Simulation summary

According to DFT-HSE06, the Zr interstitial in alpha-Al2O3 (space group R-3c, rhombohedral) (in the most stable geometry along its diffusion pathway) (remark: a rival form or path lies close; not checked against measurements) has a lowest diagonal component of the elastic dipole tensor in its principal axes, for charge state +2 and a Fermi level at the valence band edge (positive if it swells the crystal) of 36.3 eV, an intermediate principal value of the elastic dipole tensor (positive = expansive) for charge state +2, Fermi level at the VBM of 36.3 eV and a largest principal value of the elastic dipole tensor in charge state +2 with the Fermi level at the VBM (positive for lattice expansion) of 62.1 eV.
According to DFT-r2SCAN, Al on Si's site next to interstitial Ni in diamond cubic Si (space group Fd-3m) (in its lowest form at each charge) has a lowest diagonal component of the elastic dipole tensor in its principal axes, for charge state -1 and a Fermi level at the valence band edge (positive if it swells the crystal) of 3.6 eV, an intermediate principal value of the elastic dipole tensor (positive = expansive) for charge state -1, Fermi level at the VBM of 5.5 eV and a largest principal value of the elastic dipole tensor in charge state -1 with the Fermi level at the VBM (positive for lattice expansion) of 7.2 eV.
At the DFT-HSE06 level, the Co interstitial in monoclinic HfO2 (energetically preferred configuration in each charge state) (remark: the supercell may bias an open shell's anisotropy; not checked against measurements) shows a lowest diagonal component of the elastic dipole tensor in its principal axes, for charge state +1 and a Fermi level at the valence band edge (positive if it swells the crystal) of 1.8 eV, an intermediate principal value of the elastic dipole tensor (positive = expansive) for charge state +1, Fermi level at the VBM of 8.2 eV and a largest principal value of the elastic dipole tensor in charge state +1 with the Fermi level at the VBM (positive for lattice expansion) of 12.7 eV.
According to DFT-HSE06, the complex formed by N-site O and a Ga vacancy in wurtzite GaN (space group P63mc, hexagonal) (energetically preferred configuration in each charge state) (remark: the spin is unsure; not checked against measurements) has a lowest eigenvalue of the elastic dipole tensor in charge state 0 (positive for lattice expansion) of 1.8 eV, a middle principal value of the elastic dipole tensor P_ij at q = 0 (positive = expands the crystal) of 2.0 eV and a P_1 in the 0 charge state (elastic dipole principal values ordered P_1 ≥ P_2 ≥ P_3, positive for dilatation of the crystal) of 5.8 eV.
According to DFT-r2SCAN, Ge on Cu's site next to a vacancy of Cu in Cu (space group Fm-3m) (in the lowest form on its migration path) (remark: a rival form or path lies close; the same calculation in PBEsol missed its lab check) has a P_min, lowest principal value of the elastic dipole tensor P_ij (P > 0 for expansion) of -1.0 eV, a second-largest principal component of the elastic dipole tensor (positive if the defect expands the lattice) of -0.9 eV and a maximum eigenvalue of the elastic dipole tensor P_ij (positive = expansive) of -0.9 eV.
At the DFT-HSE06 level, Si-site Be in 4H-SiC (space group P63mc, hexagonal) (energetically preferred configuration in each charge state) (remark: not checked against measurements) shows a lowest diagonal component of the elastic dipole tensor in its principal axes, for charge state -1 and a Fermi level at the valence band edge (positive if it swells the crystal) of -3.0 eV, an intermediate principal value of the elastic dipole tensor (positive = expansive) for charge state -1, Fermi level at the VBM of -0.6 eV and a largest principal value of the elastic dipole tensor in charge state -1 with the Fermi level at the VBM (positive for lattice expansion) of 3.3 eV.
According to DFT-HSE06, the complex formed by O-site C and the Li interstitial in β-Ga2O3 (space group C2/m, monoclinic) (energetically preferred configuration in each charge state) (remark: not checked against measurements) has a lowest diagonal component of the elastic dipole tensor in its principal axes, for charge state -1 and a Fermi level at the valence band edge (positive if it swells the crystal) of 12.1 eV, an intermediate principal value of the elastic dipole tensor (positive = expansive) for charge state -1, Fermi level at the VBM of 12.6 eV and a largest principal value of the elastic dipole tensor in charge state -1 with the Fermi level at the VBM (positive for lattice expansion) of 22.1 eV.
According to DFT-r2SCAN, O-site As in low quartz (SiO2) (energetically preferred configuration in each charge state) (remark: not checked against measurements) has a lowest diagonal component of the elastic dipole tensor in its principal axes, for charge state -1 and a Fermi level at the valence band edge (positive if it swells the crystal) of 3.9 eV, an intermediate principal value of the elastic dipole tensor (positive = expansive) for charge state -1, Fermi level at the VBM of 7.0 eV and a largest principal value of the elastic dipole tensor in charge state -1 with the Fermi level at the VBM (positive for lattice expansion) of 14.9 eV.
At the DFT-r2SCAN level, the complex formed by a Zr vacancy and the H interstitial in ZrSiO4 (space group I41/amd, tetragonal) (energetically preferred configuration in each charge state) (remark: not checked against measurements) shows a lowest diagonal component of the elastic dipole tensor in its principal axes, for charge state -3 and a Fermi level at the valence band edge (positive if it swells the crystal) of 8.9 eV, an intermediate principal value of the elastic dipole tensor (positive = expansive) for charge state -3, Fermi level at the VBM of 10.9 eV and a largest principal value of the elastic dipole tensor in charge state -3 with the Fermi level at the VBM (positive for lattice expansion) of 20.7 eV.
According to RPBE, the complex formed by Ti-site Au and a Ti vacancy in C54 TiSi2 (space group Fddd, orthorhombic) (in the most stable geometry along its diffusion pathway) (remark: a rival form or path lies close; not checked against measurements) has a P_min, lowest principal value of the elastic dipole tensor P_ij (P > 0 for expansion) of -4.8 eV, a second-largest principal component of the elastic dipole tensor (positive if the defect expands the lattice) of 0.2 eV and a maximum eigenvalue of the elastic dipole tensor P_ij (positive = expansive) of 4.4 eV.
According to DFT-PBEsol, a substitutional Ni dopant in hcp Ru (remark: this method missed its lab check) has a P_min, lowest principal value of the elastic dipole tensor P_ij (P > 0 for expansion) of -5.2 eV, a second-largest principal component of the elastic dipole tensor (positive if the defect expands the lattice) of -5.1 eV and a maximum eigenvalue of the elastic dipole tensor P_ij (positive = expansive) of -5.1 eV.
According to DD-r2SCAN, the complex formed by O-site F and Hf-site Si in ordered Hf0.5Zr0.5O2 (space group Pc, monoclinic) (alloy with ordered site occupancies, energetically preferred defect structure taken separately for each charge) (remark: not checked against measurements) has a lowest diagonal component of the elastic dipole tensor in its principal axes, for charge state +1 and a Fermi level at the valence band edge (positive if it swells the crystal) of -0.7 eV, an intermediate principal value of the elastic dipole tensor (positive = expansive) for charge state +1, Fermi level at the VBM of 9.2 eV and a largest principal value of the elastic dipole tensor in charge state +1 with the Fermi level at the VBM (positive for lattice expansion) of 9.9 eV.
At the DFT-r2SCAN level, the Si interstitial in C (space group Fd-3m, cubic) (in the most stable geometry along its diffusion pathway) (remark: this method missed its lab check) shows a lowest eigenvalue of the elastic dipole tensor in charge state 0 (positive for lattice expansion) of 36.4 eV, a middle principal value of the elastic dipole tensor P_ij at q = 0 (positive = expands the crystal) of 41.7 eV and a P_1 in the 0 charge state (elastic dipole principal values ordered P_1 ≥ P_2 ≥ P_3, positive for dilatation of the crystal) of 87.1 eV.
At the DFT-r2SCAN level, the complex formed by Zn-site Cu and a Zn vacancy in wurtzite ZnO (space group P63mc, hexagonal) (energetically preferred configuration in each charge state) (remark: not checked against measurements) shows a lowest diagonal component of the elastic dipole tensor in its principal axes, for charge state -1 and a Fermi level at the valence band edge (positive if it swells the crystal) of -2.2 eV, an intermediate principal value of the elastic dipole tensor (positive = expansive) for charge state -1, Fermi level at the VBM of -2.0 eV and a largest principal value of the elastic dipole tensor in charge state -1 with the Fermi level at the VBM (positive for lattice expansion) of -0.4 eV.
At the DFT-HSE06 level, N on O's site next to a vacancy of O in monoclinic ZrO2 (space group P21/c) (in the lowest form on its migration path) (remark: a rival form or path lies close; not checked against measurements) shows a lowest diagonal component of the elastic dipole tensor in its principal axes, for charge state -1 and a Fermi level at the valence band edge (positive if it swells the crystal) of -1.9 eV, an intermediate principal value of the elastic dipole tensor (positive = expansive) for charge state -1, Fermi level at the VBM of 0.0 eV and a largest principal value of the elastic dipole tensor in charge state -1 with the Fermi level at the VBM (positive for lattice expansion) of 5.2 eV.
At the DFT-r2SCAN level, the complex formed by Si-site C and N-site O in β-Si3N4 (space group P63/m, hexagonal) (energetically preferred configuration in each charge state) (remark: not checked against measurements) shows a lowest diagonal component of the elastic dipole tensor in its principal axes, for charge state +1 and a Fermi level at the valence band edge (positive if it swells the crystal) of -20.3 eV, an intermediate principal value of the elastic dipole tensor (positive = expansive) for charge state +1, Fermi level at the VBM of -12.3 eV and a largest principal value of the elastic dipole tensor in charge state +1 with the Fermi level at the VBM (positive for lattice expansion) of 2.4 eV.
According to DD-r2SCAN, the complex formed by Al-site Ti and the H interstitial in w-AlN (energetically preferred configuration in each charge state) (remark: not checked against measurements) has a lowest eigenvalue of the elastic dipole tensor in charge state 0 (positive for lattice expansion) of 6.7 eV, a middle principal value of the elastic dipole tensor P_ij at q = 0 (positive = expands the crystal) of 7.8 eV and a P_1 in the 0 charge state (elastic dipole principal values ordered P_1 ≥ P_2 ≥ P_3, positive for dilatation of the crystal) of 8.4 eV.
According to DFT-HSE06, O-site F in cubic Y2O3 (space group Ia-3, cubic) (energetically preferred configuration in each charge state) (remark: not checked against measurements) has a lowest diagonal component of the elastic dipole tensor in its principal axes, for charge state +1 and a Fermi level at the valence band edge (positive if it swells the crystal) of 0.2 eV, an intermediate principal value of the elastic dipole tensor (positive = expansive) for charge state +1, Fermi level at the VBM of 1.4 eV and a largest principal value of the elastic dipole tensor in charge state +1 with the Fermi level at the VBM (positive for lattice expansion) of 1.5 eV.
At the DFT-PBEsol level, the Ag interstitial in MgO (space group Fm-3m, cubic) (in the most stable geometry along its diffusion pathway) (remark: a rival form or path lies close; not checked against measurements) shows a lowest diagonal component of the elastic dipole tensor in its principal axes, for charge state +1 and a Fermi level at the valence band edge (positive if it swells the crystal) of 22.0 eV, an intermediate principal value of the elastic dipole tensor (positive = expansive) for charge state +1, Fermi level at the VBM of 35.7 eV and a largest principal value of the elastic dipole tensor in charge state +1 with the Fermi level at the VBM (positive for lattice expansion) of 37.3 eV.
According to DFT-HSE06, In-site Re in bixbyite In2O3 (energetically preferred configuration in each charge state) (remark: the supercell may bias an open shell's anisotropy; not checked against measurements) has a lowest diagonal component of the elastic dipole tensor in its principal axes, for charge state +3 and a Fermi level at the valence band edge (positive if it swells the crystal) of 0.5 eV, an intermediate principal value of the elastic dipole tensor (positive = expansive) for charge state +3, Fermi level at the VBM of 2.0 eV and a largest principal value of the elastic dipole tensor in charge state +3 with the Fermi level at the VBM (positive for lattice expansion) of 2.7 eV.
At the DFT-r2SCAN level, the H interstitial in rhombohedral LaAlO3 (energetically preferred configuration in each charge state) (remark: rough, as the host's stress is far from linear; not checked against measurements) shows a lowest diagonal component of the elastic dipole tensor in its principal axes, for charge state -1 and a Fermi level at the valence band edge (positive if it swells the crystal) of -2.5 eV, an intermediate principal value of the elastic dipole tensor (positive = expansive) for charge state -1, Fermi level at the VBM of 12.0 eV and a largest principal value of the elastic dipole tensor in charge state -1 with the Fermi level at the VBM (positive for lattice expansion) of 13.4 eV.
At the DFT-HSE06 level, the complex formed by Ge-site B and Si-site Sb in zinc-blende Si0.5Ge0.5 (alloy with ordered site occupancies, energetically preferred defect structure taken separately for each charge) (remark: not checked against measurements) shows a lowest eigenvalue of the elastic dipole tensor in charge state 0 (positive for lattice expansion) of -5.3 eV, a middle principal value of the elastic dipole tensor P_ij at q = 0 (positive = expands the crystal) of -5.3 eV and a P_1 in the 0 charge state (elastic dipole principal values ordered P_1 ≥ P_2 ≥ P_3, positive for dilatation of the crystal) of -3.5 eV.
According to DFT-HSE06, B on Si's site next to interstitial H in Si2N2O (space group Cmc21) (in its lowest form at each charge) (remark: the supercell may bias an open shell's anisotropy; not checked against measurements) has a lowest diagonal component of the elastic dipole tensor in its principal axes, for charge state +1 and a Fermi level at the valence band edge (positive if it swells the crystal) of -14.5 eV, an intermediate principal value of the elastic dipole tensor (positive = expansive) for charge state +1, Fermi level at the VBM of -10.3 eV and a largest principal value of the elastic dipole tensor in charge state +1 with the Fermi level at the VBM (positive for lattice expansion) of -8.0 eV.
At the RPBE level, W on Al's site next to a vacancy of Al in Al (space group Fm-3m) (in the lowest form on its migration path) (remark: the same calculation in PBEsol missed its lab check) shows a P_min, lowest principal value of the elastic dipole tensor P_ij (P > 0 for expansion) of -6.0 eV, a second-largest principal component of the elastic dipole tensor (positive if the defect expands the lattice) of -5.0 eV and a maximum eigenvalue of the elastic dipole tensor P_ij (positive = expansive) of -5.0 eV.
At the DFT-HSE06 level, a substitutional Co dopant in Ge-I (energetically preferred configuration in each charge state) shows a lowest eigenvalue of the elastic dipole tensor in charge state 0 (positive for lattice expansion) of -3.4 eV, a middle principal value of the elastic dipole tensor P_ij at q = 0 (positive = expands the crystal) of -3.4 eV and a P_1 in the 0 charge state (elastic dipole principal values ordered P_1 ≥ P_2 ≥ P_3, positive for dilatation of the crystal) of 4.0 eV.
According to DFT-r2SCAN, Ti-site Cr in anatase TiO2 (energetically preferred configuration in each charge state) (remark: the supercell may bias an open shell's anisotropy; not checked against measurements) has a lowest diagonal component of the elastic dipole tensor in its principal axes, for charge state +1 and a Fermi level at the valence band edge (positive if it swells the crystal) of -5.6 eV, an intermediate principal value of the elastic dipole tensor (positive = expansive) for charge state +1, Fermi level at the VBM of -1.1 eV and a largest principal value of the elastic dipole tensor in charge state +1 with the Fermi level at the VBM (positive for lattice expansion) of -0.4 eV.